Ti4CrC2N3 [R3m] was studied in DFT-HSE06, where its calculated band-gap energy equals 0.0 eV. ZrMo2SnSe8 [P2/m] (at a pressure of 2 GPa) was studied in DFT (LDA), where its average DOS within approximately ±0.4 eV of the Fermi level equals 0.460 states/eV per atom. NaZn4As3 [P4/mmm] was studied in DFT-HSE06, where its ΔHf equals -0.3 eV/atom. Within DFT-r2SCAN, NaCl [R3m] (+3% (11-20) biaxial strain) is found to have a me* of 0.49 m_e. Mn6NiBi2 [P-62m] was studied in rev-vdW-DF2 (remark: doubtful), where its magnetic moment equals 0.0 μB/atom. Within DFT (LDA), Ga5NP4 [Imm2] (remark: doubtful: it includes the strain energy of another functional's geometry) is found to have a ΔHf of -0.4 eV/atom. MgLa2SiO6 [R-3] was studied in SevenNet-0 (machine-learned potential), where its min. optical phonon freq. at Γ (imag. as negative) equals 35.92 1/cm. Within DFT-HSE06, Mn2Fe2Pd3 [Imm2] (shear strain of +4.5% between the [100] and [010] directions) is found to have a calculated band-gap energy of 0.0 eV.